First-principles data

PBEsol gives the band of the O-C stretch of CH3 bonded to O (mixed with the skeletal bend at Si bonded to C and three O; 2 modes per cell) at the reacting site after the step O-H* + SiPh(OMe)3 → O-SiPh(OMe)2* + MeOH on α-cristobalite SiO2(101) with 4.9 single silanols per nm² (1.6 nm² cell) (remark: such values missed their lab check in r2SCAN+rVV10; the product may have lower forms) an intensity-weighted centroid of the harmonic frequencies of 1081 cm^-1.

RPBE gives the isolated Ru adatom on Co(0001) at an A step (square microfacet) a closest Co contact distance at the base of the step of 2.44 Å, a Bader charge at the step's foot of -0.19 e and a size of the Hirshfeld local spin moment at the step foot of 1.76 Bohr magnetons.

B2GP-PLYP-D3(BJ)//ωB97X-D3(BJ) gives dissociative electron attachment to gas-phase C2F5Br yielding F⁻ and CF2BrCF2 (parent molecule: bromopentafluoroethane) (remark: not checked against measurements) a thermochemical threshold Eth(0 K) of 1.79 eV.

harmonic transition-state theory on r2SCAN+rVV10//rev-vdW-DF2 gives the bond-breaking step that turns adsorbed CH2OH into adsorbed CHOH plus hydrogen adatom on Ni/Si-terminated NiSi(111) (remark: the same calculation in rev-vdW-DF2 missed its lab check on barriers; the barrier may be too low, as DFT didn't follow the whole path) a log10 k_fwd (s⁻¹) at 200 °C of 1.6, a log10 k_fwd (s⁻¹) at 300 °C of 3.7, a log10 k_fwd (s⁻¹) at 400 °C of 5.2 and a lg(k_rev/s⁻¹) at 300 °C, site-normalised, unit coverages of 2.4.